DFT results

[PBEsol+D3(BJ)] tetragonal CuAlSe2 (space group P42/m), (101) face, film 16.7 angstroms in thickness: electron affinity χ = 3.61 eV
[HSE06] orthorhombic CuGeNO (space group Pmc21), (010) face, film 13.5 angstroms in thickness: electron affinity χ = 4.29 eV
[rVV10] monoclinic As2O3 (space group P21), free-standing 2D crystal, thickness 1 layer: electron affinity χ = 2.64 eV
[PBEsol] tetragonal AgCd2AlS4 (space group I-42m), (100) face, film 8.6 angstroms in thickness: electron affinity χ = 4.82 eV
[PBEsol] RbCeSe2 (space group R-3m), (11-20) surface, 4.3 Å film: electron affinity χ = 2.80 eV
[r²SCAN] 15R-ZnS (space group R3m), (11-20) face, film 7.6 angstroms in thickness: electron affinity χ = 3.26 eV [observed: ZnS (cubic, F-43m): electron affinity = 3.9 eV (298 K)]
[LDA] CdPSe2S, free-standing 2D crystal: electron affinity χ = 4.17 eV
[HSE06] monoclinic Na3ErCl6 (space group P21/c), (010) face, film 3.6 angstroms in thickness: electron affinity χ = 3.98 eV